Computed values

At the r²SCAN + Landauer transport level, the Σ37 (750)[001] symmetric tilt grain boundary in fcc Rh (remark: this method missed its lab check; may not be converged) shows an AR of 0.238 fΩ m², a mean electron reflectivity of 35.8 % and a Landauer conductance per unit cross-sectional area of 1.505 ×10¹⁵ S/m².

At the r²SCAN + Landauer transport level, the Σ7 (321)[-111] symmetric tilt grain boundary in fcc Ir (remark: this method missed its lab check) shows an AR of 0.757 fΩ m², a mean electron reflectivity of 60.2 % and a Landauer conductance per unit cross-sectional area of 0.7963 ×10¹⁵ S/m².